formula & space group & case & theory & remark & top optical phonon [cm-1] \\
\hline
SrCu2Te2 & I4/mmm, No. 139 & +1.2% [100] uniaxial strain & HSE & without LO-TO splitting & 138 \\
alpha-Al4SiC4 & - & biaxially strained by -1.5% in the (0001) plane & r²SCAN & without LO-TO splitting & 911 \\
Ca4Zn2SbAsBi2 & Cm, No. 8 & - & r²SCAN & without LO-TO splitting & 248 \\
La2Ge2Se & R-3m, No. 166 & sheared by +0.75% between the [0001] and [11-20] axes & r²SCAN & without LO-TO splitting & 168 \\
Ru2NiAl3 & P-3m1, No. 164 & biaxially strained by +4.5% in the (0001) plane & HSE & without LO-TO splitting & 381 \\
In4Ga2As3Sb3 & P3m1 & - & PET-MAD-S 1.6 (machine-learned potential) & without LO-TO splitting & 250 \\
Mg2HgZnS4 & P3m1, No. 156 & - & r²SCAN & without LO-TO splitting & 385 \\
TiGeAs & I4mm, No. 107 & - & PET-OMat-S (machine-learned potential) & without LO-TO splitting & 234 \\
Hg5SeTe4 & I-4, No. 82 & - & GGA-PBEsol & without LO-TO splitting & 158 \\
W2TiSi2C5 & R3m, No. 160 & +1% [0001] uniaxial strain & PET-MAD-S 1.6 (machine-learned potential) & without LO-TO splitting & 755 \\
Y2Fe4Si3Ge & Amm2, No. 38 & biaxially strained by -1.2% in the (001) plane & GGA-PBEsol & without LO-TO splitting & 438 \\
CdAgCu & I4mm, No. 107 & - & PET-OMAD-S (machine-learned potential) & doubtful: it relaxed to a cell whose proportions differ from the given one's by over 8%; without LO-TO splitting & 171 \\
Zr2PtS6 & P-3m1 & +3% uniaxial strain along [1-100] & HSE06+D3 & without LO-TO splitting & 364 \\
InGa2P3 & I-4m2, No. 119 & biaxially strained by +1.2% in the (001) plane & r²SCAN & without LO-TO splitting & 358 \\
Ge5STe4 & C2/m & - & SevenNet-l3i5 (machine-learned potential) & without LO-TO splitting & 159 \\
TaHfWMo & P4mm, No. 99 & - & PET-OMat-S (machine-learned potential) & without LO-TO splitting & 196 \\